Calculated properties

* half-Heusler ZrRuSb (1 0 0): r2SCAN surface energy σ 1.43 J/m²